DFT results

amorphous In-Ga-Zn-O (In:Ga:Zn = 4:1:1), O atom (neighbours Zn at 1.94 Å (which has 4 O), In at 2.09 Å (6 O), In at 2.11 Å (5 O); 2.63 Å from the defect) at interstitial H (charge -1; as H on metal; nearest metals In at 1.8 Å, In at 2.1 Å, Zn at 2.2 Å, Zn at 2.8 Å and Ga at 3.0 Å) | LAK on r2SCAN geometries (remark: such values missed their lab check; a learned potential made the glass; the structure isn't a minimum in HSE06; usually not the lowest form at this charge) | ¹⁷O quadrupolar coupling constant C_Q: 3.56 MHz | quadrupole asymmetry parameter η: 0.66
isolated neutral Ru–Pd atom pair, lowest-energy electronic solution found | scalar-relativistic r2SCAN | ΔE from the lowest to the next-lowest electronic configuration found at R = 0.9 Å: 0.42 eV | ΔE from the lowest to the next-lowest electronic configuration found at R = 1 Å: 0.17 eV | ΔE from the lowest to the next-lowest electronic configuration found at R = 1.1 Å: 0.12 eV | ΔE from the lowest to the next-lowest electronic configuration found at R = 1.2 Å: 0.30 eV | ΔE from the lowest to the next-lowest electronic configuration found at R = 1.3 Å: 0.28 eV | ΔE from the lowest to the next-lowest electronic configuration found at R = 1.4 Å: 0.10 eV
titanium mononitride in Fm3̄m, #225, randomly distributed substitutional Al on Ti sites, concentration 12% on the titanium sublattice, 5.8 per 100 sites overall | r2SCAN on PBEsol geometries | DOS at EF: 0.36 states/(eV atom)
wurtzite Al₀.₇₅Sc₀.₂₅N in which Zn replaces 18.8% of the cations and 6.25% of the N sites are left vacant for charge compensation, zero external stress, random alloy modelled by one Al₂₇Sc₁₂Zn₉N₄₅ SQS | HSE06 | piezoelectrically stiffened longitudinal sound velocity along the c axis: 7.88 km s⁻¹
the gas-phase reaction AlHF2 → AlF + HF | ωB97M(2)//PBE0-D3(BJ) (remark: the same calculation in ωB97M-V missed its lab check on main-group barriers) | transition-state enthalpy relative to reactants at 298 K, one step: 310.9 kJ mol⁻¹
gas-phase reaction GeCl2(OH2) → GeCl2 + H2O | r2SCAN-D4//PBE0-D3(BJ) (remark: not checked against measurements) | enthalpy of bond dissociation at 298 K: 57.5 kJ mol⁻¹
4H-SiC(0001), with one H on each top Si atom, reaction Si-H* + Hf(NMe2)4 → Si-Hf(NMe2)3* + HNMe2 (ligand exchange on a hydrogen-ended surface), 0.98 nm² surface cell | ωB97M-V//r2SCAN+rVV10 (remark: not checked against measurements; on the hexagonally stacked one of this polytype's two terraces) | adsorption energy prior to reaction, negative for binding: -0.75 eV | reaction energy after desorption of the gaseous product, relative to the separated reactants: 0.16 eV
tetragonal (P42/nmc) Hf0.5Zr0.5O2 with Gd on 12.5% of the cation sites and Nb on 12.5% of the cation sites, stress-free, one quasi-random Hf12Zr12Gd4Nb4O64 cell | HSE06 (remark: not checked against measurements; the tetragonal cell is distorted, and is tetragonal only on average; 4f levels left out) | calculated E_gap (counting any defect levels): 4.95 eV
lone manganese atom on a free-standing one-layer 1H-WSe₂ membrane with a top-side Se vacancy dimer, adsorption site on approach from below | r2SCAN+rVV10 (remark: this method missed its lab check) | signed height from the midplane of the layer, positive above: -3.41 angstrom
CdI2-type hafnium disulphide, Ge_Hf | r2SCAN+rVV10 | nearest-neighbour distance dNN of Ge (neighbour: S), charge -2: 2.55 angstrom | distance of the Ge atom from the lattice site, charge -2: 0.01 angstrom
isolated neutral I–Tl atom pair, lowest state found, referenced to the free atoms | scalar-relativistic LDA (remark: not checked against measurements; lacks spin-orbit coupling, which matters here) | pair interaction energy at an interatomic distance of 2 Å: 2.338 eV | pair interaction energy at an interatomic distance of 2.2 Å: -1.551 eV | pair interaction energy at an interatomic distance of 2.4 Å: -3.339 eV
AlN in P63mc, ordered alloy with Sc on 1 of 4 Al sites, wurtzite structure, neutral Al3ScN4 cell of symmetry P3m1, Sc fills whole (0001) planes, in shear on (10-10) along [-12-10], other stresses relaxed | r2SCAN | strain perpendicular to the slip plane at a shear strain of 21%: 3.4 % | strain perpendicular to the slip plane at a shear strain of 22.8%: 3.7 % | strain perpendicular to the slip plane at a shear strain of 24.5%: 4.1 %
monoclinic HfO₂(001) slab confined between the (001) faces of two TaC electrodes, mean line of the regular C atoms inside the electrode in a stack | PBEsol ΔSCF on r2SCAN geometries (remark: one small model of the interface) | C 1s core-electron binding energy (CEBE) from the Fermi level, with one-line calibration to experiment: 283.34 eV
a-In₂O₃, In atom (bonded to 5 O; 3.71 Å from the defect) at an O vacancy (charge +2; the missing O was bonded to 3 In; nearest metals In at 2.5 Å, In at 2.7 Å, In at 2.8 Å, In at 2.9 Å and In at 3.6 Å) | r2SCAN (remark: not checked against measurements; a learned potential made the glass; without the cell's charged background, about 0.2 eV higher per unit of positive charge; with the core hole its sign may differ) | initial-state In 1s core-level binding energy shift relative to the In average in the defect-free film: 0.05 eV | initial-state contribution to the In 1s binding energy shift, referenced to the same atom with no defect present: 0.00 eV
gallium(III) phosphide in F4̄3m, #216, silicon on a phosphorus site at a coherent twin boundary (CTB) on (111), twinned by rotation, not reflection, net charge -1 | r2SCAN (VASP) | Bader charge on Si at the site closest to the fault plane: -0.1 e | minimum Si–Ga separation for the site nearest the fault plane: 2.351 angstrom | off-site shift Δr(Si) at the site closest to the fault: 0.00 angstrom | QTAIM charge of Si at a site remote from the fault: -0.1 e | minimum Si–Ga distance far from the fault plane: 2.350 angstrom | off-center displacement of Si far from the fault: 0.00 angstrom
gaseous GeCl(NH2)3⁻, doublet, anion of: triaminochlorogermane | ωB97X-D3(BJ) | lowest spin population (Hirshfeld) on an individual amido ligand: 0.05 | highest Hirshfeld spin population of any NH2 group: 0.17
β-Si₃N₄(0001) surface terminated with 6.0 NH₂ and 6.0 NH per nm², band of the antisymmetric N-H stretch of weakly hydrogen-bonded NH2 bonded to Si (3 modes per cell) at the reacting site before the step N-H* + HfCp(NMe2)3 → N-Hf(C5H5)(NMe2)2* + HNMe2, cell area 1.5 nm² | r2SCAN+rVV10 (remark: such values missed their lab check in r2SCAN+rVV10) | intensity-weighted harmonic frequency ΣI_iω_i/ΣI_i: 3600 cm⁻¹ | ω_harm (D in place of H): 2654 cm⁻¹
Σ43 (761)[-111] symmetric tilt grain boundary in fcc Rh | PBEsol (remark: not checked against measurements; a lower structure may exist; may depend on the cell's size) | W_sep (work of separation): 4.42 J/m²
amorphous SiO₂ with 4.1 OH/nm², pyridine adsorbed, 1.45 nm² supercell | ωB97M-V//r2SCAN+rVV10 (remark: not checked against measurements; one patch of a glass that a learned potential made; the slab has a lower form) | E_ads of the molecule (negative = bound): -1.12 eV
free-standing (011) slab of polar orthorhombic (Pca21) HfO₂ with 8 cation layers, spontaneous polarization along c, positive termination takes up 1 OH⁻ and negative termination 1 H⁺, both per 37 Å² | r2SCAN+rVV10 (remark: not checked against measurements) | layer-averaged cation Bader charge (cation layer 1, numbered from the positive face of the polarisation): 2.61 e | layer-averaged cation Bader charge (cation layer 2, numbered from the positive face of the polarisation): 2.64 e | layer-averaged cation Bader charge (cation layer 3, numbered from the positive face of the polarisation): 2.66 e | layer-averaged cation Bader charge (cation layer 4, numbered from the positive face of the polarisation): 2.66 e | layer-averaged cation Bader charge (cation layer 5, numbered from the positive face of the polarisation): 2.66 e | layer-averaged cation Bader charge (cation layer 6, numbered from the positive face of the polarisation): 2.66 e
O in place of one Si atom 0.6 Å below the Si-terminated hexagonal MoSi2(10-11) surface, O relaxes off the site | BEEF-vdW on rescaled rev-vdW-DF2 geometries (remark: the same calculation in rev-vdW-DF2 missed its lab check on pure metals; metastable, as the impurity lies lower away from the site) | substitution energy ΔE_sub (O reservoir: H₂O gas minus H₂, Si reservoir: solid Si): 0.61 eV | energy change on moving the impurity to this site from an equivalent site 4.5 Å below the surface: -2.61 eV
Lu-doped rocksalt Ga₀.₇₅Sc₀.₂₅N with 4.17% of the cation sites substituted, zero external stress, random alloy modelled by one Ga₃₄Sc₁₂Lu₂N₄₈ SQS | PBEsol (remark: the same calculation in r2SCAN+rVV10 missed its lab check) | ΔE relative to wurtzite: 407.0 meV per formula unit
otherwise H-covered Si0.5Ge0.5(001)-2×1, reaction Cl* + H* → HCl(g) (recombinative desorption) at neighbouring atoms of two dimers in one row (Si-Cl and Si-H), 2.46 nm² cell | HSE06-D3(BJ)//r2SCAN+rVV10 (remark: not checked against measurements; one random arrangement of the alloy) | reaction energy to the separated products: 3.19 eV | ΔEr to the adsorbed product state, prior to desorption: 2.88 eV | desorption energy of the volatile product: 0.31 eV
gas-phase reaction SiH2(CH3)2 → SiHCH3 + CH4 | RPBE//PBE0-D3(BJ) (remark: not checked against measurements) | ΔHr(T = 298 K): 198.1 kJ mol⁻¹